Formula	Symmetry	Case	Functional	Result	measured
HfSnO<sub>4</sub>	Cmmm	+1.2% strain applied along the [001] axis	PBEsol	unit-cell edge length a 6.742 Å; cell parameter along the b axis 6.803 Å; c-axis length 3.233 Å; theoretical density 8.091 g/cm^3; mean NN distance 2.072 Å; minimum distance from Sn to its nearest neighbors 2.068 Å	-
Ta<sub>2</sub>O<sub>5</sub>	Pmmn	-3% strain applied along the [001] axis	PBEsol	unit-cell edge length a 3.864 Å; cell parameter along the b axis 13.02 Å; c-axis length 3.751 Å; theoretical density 7.778 g/cm^3; mean NN distance 1.916 Å; minimum distance from Ta to its nearest neighbors 1.883 Å	unstrained Ta2O5 (phase not stated): density = 8.2 g/cm³ (given as specific gravity)
WMoTe<sub>4</sub>	P-6m2	-	rev-vdW-DF2	unit-cell edge length a 3.549 Å; c-axis length 14.11 Å; theoretical density 8.527 g/cm^3; mean NN distance 2.741 Å	-
NbTi<sub>3</sub>Si<sub>4</sub>	Pmmm	biaxial ε<sub>∥</sub> = +0.5%, (001) plane	PBEsol	unit-cell edge length a 3.567 Å; cell parameter along the b axis 4.334 Å; c-axis length 7.529 Å; theoretical density 4.978 g/cm^3; mean NN distance 2.584 Å; minimum distance from Nb to its nearest neighbors 2.621 Å	-
Pt<sub>5</sub>Pd<sub>2</sub>NiSi<sub>8</sub>	Pm	+1.2% strain applied along the [010] axis	PBE	unit-cell edge length a 5.964 Å; cell parameter along the b axis 3.613 Å; c-axis length 11.12 Å; theoretical density 10.20 g/cm^3; mean NN distance 2.417 Å; minimum distance from Pt to its nearest neighbors 2.372 Å	-
WN2	P-6m2	+2% uniaxial strain along [1-100]	PBEsol	unit-cell edge length a 2.936 Å; c-axis length 3.877 Å; theoretical density 12.31 g/cm^3; mean NN distance 1.635 Å; minimum distance from N to its nearest neighbors 1.412 Å; distance from nitrogen to the furthest atom in its first coordination sphere 1.412 Å	unstrained WN2 (hexagonal): density = 7700 kg/m³
C	-	2D form	PBEsol	unit-cell edge length a 2.462 Å; mean NN distance 1.421 Å; height difference Δz between the highest and lowest atoms 0.000 Å; minimum distance from C to its nearest neighbors 1.421 Å; distance from carbon to the furthest atom in its first coordination sphere 1.421 Å	-
Tl3AsSe2S	Cm	at 2 GPa	PBEsol	unit-cell edge length a 7.104 Å; cell parameter along the b axis 9.413 Å; c-axis length 5.959 Å; theoretical density 8.214 g/cm^3; mean NN distance 2.632 Å; minimum distance from Se to its nearest neighbors 2.420 Å	-
Sc5PtSb3	P63/mcm	+1.5% biaxial strain in the (0001) plane	PBE	unit-cell edge length a 8.852 Å; c-axis length 5.903 Å; theoretical density 6.510 g/cm^3; mean NN distance 2.894 Å; minimum distance from Sc to its nearest neighbors 2.751 Å; distance from scandium to the furthest atom in its first coordination sphere 3.159 Å	-
Ge2Bi2Te5	Cm	-	PBE	unit-cell edge length a 13.83 Å; cell parameter along the b axis 6.197 Å; c-axis length 9.762 Å; theoretical density 6.607 g/cm^3; mean NN distance 2.877 Å; conventional unit cell angle β 133.8 deg	Ge2Bi2Te5 (trigonal, P-3m1): density = 7.244 g/cm³ (from X-ray cell)
MgZn<sub>3</sub>Se<sub>4</sub>	P3m1	-	PBE	unit-cell edge length a 4.091 Å; c-axis length 13.43 Å; theoretical density 4.576 g/cm^3; mean NN distance 2.492 Å; minimum distance from Se to its nearest neighbors 2.478 Å; distance from selenium to the furthest atom in its first coordination sphere 2.603 Å	-
Mg<sub>3</sub>CrAl<sub>9</sub>Si<sub>5</sub>	P-62m	-	PBE	unit-cell edge length a 6.787 Å; c-axis length 7.707 Å	-
SnZrO<sub>3</sub>	Pm-3m	relaxed from Pm-3m	PBEsol	unit-cell edge length a 4.128 Å; theoretical density 6.090 g/cm^3; mean NN distance 2.235 Å; closest interatomic contact involving tin 2.919 Å	-
15R-ZnS	-	at 3 gigapascals	PBEsol	unit-cell edge length a 3.741 Å; c-axis length 45.93 Å; theoretical density 4.361 g/cm^3; mean NN distance 2.292 Å; minimum distance from S to its nearest neighbors 2.291 Å; distance from sulfur to the furthest atom in its first coordination sphere 2.296 Å	ZnS (15R, R3m) at ambient pressure: a = 3.82, c = 46.8 Å (hexagonal axes); ZnS (phase not stated) at ambient pressure: density = 4.079 g/cm³ (300 K)
Cd3PbO4	I4mm	-	rVV10	unit-cell edge length a 6.084 Å; c-axis length 7.497 Å; theoretical density 7.282 g/cm^3; mean NN distance 2.268 Å	-
CdZn<sub>3</sub>O<sub>4</sub>	Cm	-	PBEsol	unit-cell edge length a 22.24 Å; cell parameter along the b axis 3.302 Å; c-axis length 5.796 Å; theoretical density 6.014 g/cm^3; mean NN distance 1.993 Å; conventional unit cell angle β 104.8 deg	-